Simulation summary

* CH2CHCH2 on Ir(100), surface cell area 1.19 nm²: optB88-vdW//rev-vdW-DF2 mean reaction energy per adsorbate for forming the adlayer from CH4(g) and H2(g), at 0.8 nm⁻² 1.27 eV, mean reaction energy per adsorbate for forming the adlayer from CH4(g) and H2(g), at 1.7 nm⁻² 1.28 eV, mean reaction energy per adsorbate for forming the adlayer from CH4(g) and H2(g), at 2.5 nm⁻² 1.28 eV, mean reaction energy per adsorbate for forming the adlayer from CH4(g) and H2(g), at 3.4 nm⁻² 1.29 eV, mean reaction energy per adsorbate for forming the adlayer from CH4(g) and H2(g), at 4.2 nm⁻² 1.53 eV, mean reaction energy per adsorbate for forming the adlayer from CH4(g) and H2(g), at 5.0 nm⁻² 1.87 eV
* adlayer of acac on Al/Cu-terminated θ-CuAl2(101), 1.88 nm² cell, acac: acetylacetonate: RPBE//rev-vdW-DF2 (remark: not checked against measurements; the surface itself rearranges) integral formation energy per adsorbate at 4.3 nm⁻² coverage, vs. CH4(g), H2O(g) and H2(g) 6.46 eV
* adlayer of atomic F on Al/Cu-terminated η2-CuAl(001) (axes b < c < a), surface cell area 1.23 nm²: RPBE//rev-vdW-DF2 (remark: not checked against measurements; the surface itself rearranges; may be far too high, as forms that rebuild the surface were set aside) average formation energy per adsorbed species at 8.1 per square nanometre, relative to F2 in the gas phase -4.08 eV
* I adatoms on Al-terminated D023-ZrAl3(110), surface cell area 1.47 nm²: r²SCAN+rVV10//rev-vdW-DF2 (remark: not checked against measurements; the surface itself rearranges) average formation energy per adsorbed species at 6.1 per square nanometre, relative to I2 in the gas phase -1.74 eV, average formation energy per adsorbed species at 6.8 per square nanometre, relative to I2 in the gas phase -1.64 eV